Computed values

1. gaseous (1,5-cyclooctadiene)dimethylplatinum (PtMe2(cod)), C atom (bonded to 2 H and 2 C; one of 4 alike), gas phase, single molecule: HSE06 ΔSCF on r2SCAN+rVV10 geometries (remark: its lab check passed, but lacked some of these elements) core-level C 1s binding energy (from the vacuum level, calibrated to one measured line) 290.71 eV, core-level C 1s binding-energy shift (relative to C bonded to 4 H in gaseous CH4) -0.14 eV
2. a-Si:H with 10 at.% H (H$_{12}$Si$_{108}$ model), one HF molecule, at one cell's bottleneck, in a ring of 10 Si atoms, centred 2.02 Å from the nearest atom of the undisturbed glass, closest contact H to Si 2.22 Å, at the transition state: r2SCAN+rVV10 (remark: a learned potential made the glass; bonds of the glass change; for the intact gas, which may also react with the glass; another electronic state may be lower; one of the path's saddles is unconfirmed, so the barrier may be too low) Bader charge of the molecule -0.18 e, bond length in the molecule 0.970 Å, largest displacement of an atom of the glass 1.02 Å, strain energy of the glass 1.78 eV
3. Si adlayer on δ-Ni$_{2}$Si (100) with Ni termination, indexed with b < a < c, slab area 1.05 × 10⁻¹⁴ cm² per cell: RPBE//rev-vdW-DF2 (remark: not checked against measurements; the surface itself rearranges; at best metastable in rev-vdW-DF2) mean formation energy per adsorbate (21.0 per nm², against SiH4(g) and H2(g)) 0.10 eV
4. an isolated pair of neutral Mg and Cs atoms, lowest electronic state found: scalar-relativistic r2SCAN highest occupied orbital energy (0.5 Å apart) -2.89 eV, highest occupied orbital energy (0.6 Å apart) -3.32 eV, highest occupied orbital energy (0.7 Å apart) -3.11 eV, highest occupied orbital energy (0.8 Å apart) -3.12 eV, highest occupied orbital energy (0.9 Å apart) -2.87 eV, highest occupied orbital energy (1 Å apart) -2.96 eV
5. gaseous disilazane, N atom (bonded to H and 2 Si), gas phase, single molecule: r2SCAN on r2SCAN+rVV10 geometries Bader charge of N (ground state) -1.97 e, Bader charge of N (with the core hole, counting its charge) -1.54 e
6. two-atom system of uncharged Br and Zr in free space, state: lowest found, energy reference: free atoms: scalar-relativistic PBE0 (remark: not checked against measurements) interaction energy (1.3 Å apart) 53.43 eV, interaction energy (1.4 Å apart) 34.79 eV, interaction energy (1.5 Å apart) 21.85 eV, interaction energy (1.6 Å apart) 13.00 eV, interaction energy (1.8 Å apart) 2.819 eV, interaction energy (2 Å apart) -1.793 eV
7. α-Al2O3 (R-3c), C on Al's site next to interstitial O, charge +2, C1 symmetry, local vibrational mode: the highest of 5: r2SCAN meta-GGA (remark: its lab check passed, but had no case like this) harmonic wavenumber 1151 cm-1, harmonic wavenumber (¹³C in place of ¹²C at the defect's C) 1119 cm-1, harmonic wavenumber (¹⁸O in place of ¹⁶O at the defect's O) 1150 cm-1, harmonic wavenumber (¹⁸O in place of ¹⁶O at an O 1.37 Å from the defect's C) 1144 cm-1
8. clean Si(100)-p(2×2) surface with asymmetric dimers, In atom (in CH3In; bonded to C, and to 2 Si of the surface) of reacted InMe3 (split into CH3In (on Si) and 2 × CH3 (on Si)), θ = 0.85 nm⁻²: r2SCAN+rVV10 (remark: other products may be lower) bond length In-C 2.17 Å, shortest bond length In-Si (to the surface) 2.65 Å, longest bond length In-Si (to the surface) 2.66 Å, height above the adsorbate-free surface's top heavy atom 1.4 Å